DFT-HSE06 predicts that the (001) surface of Ni2PtF8 (C2/m) (8.3 Å film) (remark: not the ground state) has an ionization energy of 9.03 eV.
r²SCAN+D4 gives ordered Cd$_{0.6}$Zn$_{0.4}$S(100) surface (C2, monoclinic) (film thickness 4.5 Å) an ionization energy of 6.39 eV.
PBEsol+D3(BJ) predicts that TlKCl$_4$(001) surface (I4$_1$/a, tetragonal) (film thickness 3.8 Å) has an ionization energy of 7.49 eV.
DFT-r2SCAN predicts that V$_2$TiBaO$_8$(110) surface (C2/m, monoclinic) (film thickness 14.1 Å) (remark: doubtful: the cell isn't fully relaxed) has an ionization energy of 5.18 eV.